Formula	System	Functional	Shortest Ta–Cu interatomic distance [Å]	q$_{Bader}$(Ta solute) [e]	Dilation normal to the GB plane relative to the clean GB [Å]
Ta at the symmetric Σ9 (221)[1-10] tilt GB in Cu (fcc)	substituting for Cu, 2.61 solute atoms per nm²	DFT (r2SCAN)	2.46	1.23	0.11